| Compound | Space group | Case | Method | Remark | Result |
|---|---|---|---|---|---|
| alpha-Al2O3 | R-3c | Nb on Al's site, charge +2 | DFT-PBEsol | - | on-site force constant of Nb (softest direction) 29.1 eV/Å²; on-site force constant of Nb (intermediate direction) 37.7 eV/Å²; on-site force constant of Nb (stiffest direction) 37.7 eV/Å² |
| diffusion of the Ge interstitial or interstitialcy along the Σ19 (331)[1-10] symmetric tilt grain boundary in diamond-cubic Si | - | defect charge state 0 | DD-PBE0 | not checked against measurements | migration barrier (along [1-10]) 0.34 eV; migration barrier (along [11-6]) 1.84 eV; migration barrier in the easiest direction minus the bulk's -0.21 eV; migration barrier in the easiest direction minus the bulk's, plus the segregation energy -1.62 eV |
| a-InGaZnO4 obtained at a quenching rate of 270 K ps⁻¹ | - | In atom (with a share of the trapped electrons; neighbours O at 2.15, 2.25, 2.31 and 2.47 Å; nearest metal In at 3.02 Å; 2.59 Å from the defect) at interstitial H (charge -1; as a hydroxyl; nearest metals Zn at 2.3 Å, In at 2.5 Å, In at 2.6 Å, In at 2.7 Å and In at 2.9 Å) | LAK ΔSCF on r²SCAN geometries | not checked against measurements; a learned potential made the glass; metals trap two of the electrons, and in HSE06 such forms are almost never as stable as charge +1; without the cell's charged background, about 0.2 eV higher per unit of positive charge | core-level In 3d binding-energy shift (relative to its element's mean in the defect-free film) -0.13 eV |
| gaseous TiCl4(AsH3) | - | name: (arsine)tetrachlorotitanium | ωB97X-D3(BJ) | - | zero-point energy 0.843 eV |